First-principles data

Ru2Ir3Si10 (I4/mmm)
functional: PBE
density of states within about 0.4 eV of the Fermi level: 0.482 states/eV per atom

ScMn6Sn4Ge2 (P6/mmm)
functional: SCAN
density of states within about 0.4 eV of the Fermi level: 0.516 states/eV per atom
spin polarisation near the Fermi level: -20.91 %
largest spin moment on one atom: 2.562 μB